Calculated properties

spinel tin nitride(1 0 0) surface was studied in r²SCAN+rVV10, where its adsorption energy (Ead) of an intact H2 molecule with the exchange-correlation functional employed equals -0.09 eV.